Calculated properties

Crystal	System	Theory	Remark	Result
O-precovered Mo(110) (θ = 0.5 ML, threefold hollows, 2×1 structure)	reaction O-[C3H9Si]* + Hf(NMe2)4 → O-Hf(NMe2)3* + [C3H9Si]NMe2 (Hf(NMe2)4 = tetrakis(dimethylamido)hafnium) at a full inhibitor layer of (dimethylamino)trimethylsilane (bound by SiMe3(NMe2) → SiC3H9* + C2H6N*; 1.1 per nm²), 1.82 nm² cell	optB88-vdW//r2SCAN+rVV10	not checked against measurements; other bonds change too	ΔE_rxn (separated reactants → adsorbed products) -0.96 eV; reaction energy from the separated reactants to the separated products -1.03 eV
hydroxylated hexagonal La2O3(0001), with 10.0 OH per nm²	reaction O-H* + Ru(tmm)(CO)3 → O-Ru(CO)3(tmm·H)* (Ru(tmm)(CO)3 = tricarbonyl(trimethylenemethane)ruthenium), 1.20 nm² cell	optB88-vdW//r2SCAN+rVV10	not checked against measurements; the slab has a lower form; the surface has many forms, and lower ones may exist	ΔE_rxn (separated reactants → adsorbed products) -0.44 eV
amorphous Al2O3 film surface with an areal OH density of 7.2/nm²	reaction O-[C8H11O2Si]* + MoO2Cl2 → O-MoO2Cl* + [C8H11O2Si]Cl at a full inhibitor layer of trimethoxy(phenyl)silane (bound by SiPh(OMe)3 + H* → SiC8H11O2* + CH4O; 1.8 per nm²), less one molecule per cell,, 1.11 nm² cell	HSE06-D3(BJ)//r2SCAN+rVV10	not checked against measurements; one patch of a glass that a learned potential made; the slab has a lower form	ΔE_rxn (separated reactants → adsorbed products) -0.65 eV
β-Si3N4(0001) with 6.0 OH and 6.0 NH per nm², carrying the product of O-H* + Ru(cymene)(chd) → O-Ru(cymene)(chd·H)*	reaction Ru(cymene)(chd·H)* + H2 → RuH(cymene)* + chd·H2, 1.50 nm² cell	rev-vdW-DF2//r2SCAN+rVV10	not checked against measurements; the slab has a lower form	ΔE_rxn (separated reactants → adsorbed products) -0.21 eV; reaction energy from the separated reactants to the separated products 0.18 eV; annealed-surface reaction energy, separated reactants to separated products 0.06 eV; energy cost of desorbing the volatile by-product 0.39 eV
amorphous HfO2 film surface with an areal OH density of 6.7/nm²	reaction Hf(NMe2)4 → HfC8H24N4(H)* (in which the surface's O-H bond parts, with what it took from the surface in brackets; Hf(NMe2)4 = tetrakis(dimethylamido)hafnium) at a full inhibitor layer of pinacolborane (bound by HBpin + H* → BC6H12O2* + H2; 3.3 per nm²), 1.19 nm² cell	rev-vdW-DF2//r2SCAN+rVV10	not checked against measurements; one patch of a glass that a learned potential made	ΔE_rxn (separated reactants → adsorbed products) 1.61 eV
Si0.5Ge0.5(100)-(2×1) with the dangling bond of each dimer atom saturated by one H	reaction Ge-H* + RuO4 → Ge-(RuO4·H)*, 1.22 nm² cell	optB88-vdW//r2SCAN+rVV10	not checked against measurements; one random arrangement of the alloy	reaction energy from the separated reactants to the adsorbed products, with the surface annealed -2.28 eV
bare Cu(111) slab	reaction AlEt3 → AlEt2* + Et* (AlEt3 = triethylaluminium) at a full inhibitor layer of butanethiol (bound by BuSH → C4H9S* + ½ H2; 6.1 per nm²), 1.48 nm² cell	r2SCAN+rVV10	not checked against measurements; a surface atom is drawn up, over an unknown barrier; includes a rearrangement of the surface; the inhibitors move aside, over an unknown barrier	ΔE_rxn (separated reactants → adsorbed products) 1.92 eV
amorphous SiO2 film surface with an areal OH density of 4.1/nm²	reaction O-H* + Ta(NtBu)(NMe2)3 → O-Ta(NHtBu)(NMe2)3* (Ta(NtBu)(NMe2)3 = (tert-butylimido)tris(dimethylamido)tantalum) at a full inhibitor layer of (dimethylamino)trimethylsilane (bound by SiMe3(NMe2) + H* → SiC3H9* + C2H7N; 2.8 per nm²), less one molecule per cell,, 1.45 nm² cell	r2SCAN+rVV10	not checked against measurements; one patch of a glass that a learned potential made; the slab has a lower form	ΔE_rxn (separated reactants → adsorbed products) -1.29 eV
amorphous MoO3 with 4.1 OH per nm² (a model of molybdenum's native oxide), carrying the product of Ru(dmbd)(CO)3 → Ru(dmbd)(CO)2* + CO	reaction Ru(dmbd)(CO)2* + H2 → Ru(dmbd)(CO)2(H2) (which leaves the surface), 1.46 nm² cell	rev-vdW-DF2//r2SCAN+rVV10	not checked against measurements; a structure isn't fully relaxed; its electronic state is in doubt; one patch of a glass that a learned potential made; the precursor's own reaction is doubtful	ΔE_rxn (separated reactants → adsorbed products) 0.49 eV; energy cost of desorbing the volatile by-product 0.75 eV
bare Co(0001) slab	reaction C4H10O3P* + H2O → BuPO3H2 + OH* at a full inhibitor layer of butylphosphonic acid (bound by BuPO3H2 → PC4H10O3* + ½ H2; 5.4 per nm²), 1.47 nm² cell	RPBE//r2SCAN+rVV10	r2SCAN+rVV10 missed its lab check on layers' densities and losses; a structure isn't fully relaxed	ΔE_rxn (separated reactants → adsorbed products) 1.32 eV; reaction energy from the separated reactants to the separated products -1.31 eV; energy cost of desorbing the volatile by-product -2.63 eV
bare Ru(0001) slab	reaction Co(iPr-amd)2 → C16H33CoN4* + H* (by C-H scission; Co(iPr-amd)2 = bis(N,N'-diisopropylacetamidinato)cobalt), 1.57 nm² cell	optB88-vdW//r2SCAN+rVV10	not checked against measurements	reaction energy from the separated reactants to the adsorbed products, with the surface annealed -4.05 eV
bare Rh(111) slab	reaction MoO2Cl2 → MoO2Cl* + Cl*, 0.99 nm² cell	r2SCAN+rVV10	not checked against measurements; r2SCAN+rVV10's magnetism here may be an artefact	reaction energy from the separated reactants to the adsorbed products, with the surface annealed -3.19 eV
bare cubic TaN(100), distorted	reaction Ru(EtCp)(dmpd) → C14H19Ru* + H* (by C-H scission, on the surface's metal atoms; Ru(EtCp)(dmpd) = (2,4-dimethylpentadienyl)(ethylcyclopentadienyl)ruthenium), 1.54 nm² cell	r2SCAN+rVV10	not checked against measurements; its electronic state is in doubt; other bonds change too; the ideal slab's distortion is peculiar to this cell	ΔE_rxn (separated reactants → adsorbed products) -2.80 eV
bare W(110) slab	reaction SiH2I2 → SiH2I* + I* at a full inhibitor layer of butanethiol (bound by BuSH → C4H9S* + ½ H2; 6.1 per nm²), 1.48 nm² cell	rev-vdW-DF2//r2SCAN+rVV10	not checked against measurements; other bonds change too; the inhibitors move aside, over an unknown barrier	ΔE_rxn (separated reactants → adsorbed products) -0.02 eV
bare Pt(111)	reaction C2H3O2* → C2H2O + HO* at a full inhibitor layer of acetic acid (bound by AcOH → C2H3O2* + ½ H2; 7.2 per nm²), 1.67 nm² cell	r2SCAN+rVV10	this method missed its lab check on layers' densities and losses; other bonds change too; the products may lie far above their lowest places	reaction energy with products adsorbed 2.21 eV
amorphous TiO2 with adsorbed O-Ru(C6H6)(chd·H)* (OH density 4.1 per nm²) from the addition of Ru(C6H6)(chd) to O-H* with no gas-phase byproduct	reaction Ru(C6H6)(chd·H)* + H2 → RuH(C6H6)(chd·H)* + H* (with that H on an atom that held the fragment), 1.46 nm² cell	optB88-vdW//r2SCAN+rVV10	not checked against measurements; a product has no bond to the surface, and might desorb; one patch of a glass that a learned potential made; other bonds change too	ΔE_rxn (separated reactants → adsorbed products) 0.12 eV
2×1 reconstruction of Si(100) with one OH and one H coadsorbed on each dimer and OH at the same end of every dimer in a row	reaction Si-H* + Ru(tmm)(CO)3 → Si-Ru(CO)3(tmm·H)* (Ru(tmm)(CO)3 = tricarbonyl(trimethylenemethane)ruthenium), 1.18 nm² cell	optB88-vdW//r2SCAN+rVV10	not checked against measurements	ΔE_rxn (separated reactants → adsorbed products) -0.81 eV
clean TiN(100) surface	reaction C2F3O2* → CF3* + CO2 at a full inhibitor layer of CF3COOH (bound by CF3COOH → C2O2F3* + ½ H2; 5.6 per nm²), 1.78 nm² cell	rev-vdW-DF2//r2SCAN+rVV10	r2SCAN+rVV10 missed its lab check on layers' densities and losses	reaction energy with products adsorbed 1.94 eV; reaction energy including product desorption 2.18 eV; energy cost of desorbing the volatile by-product 0.24 eV
bare C54-TiSi2(001)	reaction HfCp(OMe)3 → C8H13HfO3* + H* (by C-H scission; HfCp(OMe)3 = (cyclopentadienyl)trimethoxohafnium), 1.57 nm² cell	optB88-vdW//r2SCAN+rVV10	not checked against measurements; other bonds change too; the slab has a lower form	ΔE_rxn (separated reactants → adsorbed products) -3.06 eV
wurtzite CoO(0001) with 5.7 bridging OH per nm² (a model of cobalt's native oxide)	reaction O-H* + Ru(cymene)(chd) → O-Ru(cymene)(chd·H)* (Ru(cymene)(chd) = (1,3-cyclohexadiene)(p-cymene)ruthenium), 1.40 nm² cell	rev-vdW-DF2//r2SCAN+rVV10	not checked against measurements; this method nearly closes the oxide's gap	ΔE_rxn (separated reactants → adsorbed products) -0.62 eV
hydroxylated rutile SnO2(110), with 4.7 terminal OH and 4.7 bridging OH per nm²	reaction O-H* + MoCl5 → O-MoCl4* + HCl at a full inhibitor layer of (dimethylamino)trimethylsilane (bound by SiMe3(NMe2) + H* → SiC3H9* + C2H7N; 2.3 per nm²), 1.29 nm² cell	optB88-vdW//r2SCAN+rVV10	not checked against measurements; sensitive to the slab's thickness	reaction energy from the separated reactants to the separated products 1.39 eV
bare CoSi2(111), ending in a Si-Co-Si trilayer	reaction C4H9S* → C4H8 + SH* at a full inhibitor layer of butanethiol (bound by BuSH → C4H9S* + H*; 3.6 per nm²), 1.10 nm² cell	r2SCAN+rVV10	this method missed its lab check on layers' densities and losses	reaction energy with products adsorbed 0.28 eV; reaction energy including product desorption 1.40 eV; energy cost of desorbing the volatile by-product 1.12 eV
hydroxylated monoclinic ZrO2(-111), with 4.5 bridging OH per nm², carrying the product of O-H* + Ru(PhEt)(Et-chd) → O-Ru(PhEt)(Et-chd·H)*	reaction Ru(PhEt)(Et-chd·H)* + H2 → Ru(Et-chd·H)(H2)* + PhEt (with further changes of bonds, with the co-reactant's H-H bond parted), 1.33 nm² cell	rev-vdW-DF2//r2SCAN+rVV10	not checked against measurements; other bonds change too	ΔE_rxn (separated reactants → adsorbed products) -0.32 eV; reaction energy from the separated reactants to the separated products 0.30 eV; energy cost of desorbing the volatile by-product 0.62 eV
non-crystalline RuO2 skin on Ru(0001) carrying 3.8 OH groups per nm² (native oxide of ruthenium, modelled)	reaction O-H* + Ru(tmm)(CO)3 → O-Ru(CO)3(tmm·H)* (Ru(tmm)(CO)3 = tricarbonyl(trimethylenemethane)ruthenium) at a full inhibitor layer of pyridine (bound by pyridine → pyridine*; 1.9 per nm²), less one molecule per cell,, 1.57 nm² cell	r2SCAN+rVV10	not checked against measurements; its electronic state is in doubt; one patch of a glass that a learned potential made; other bonds change too	ΔE_rxn (separated reactants → adsorbed products) -1.18 eV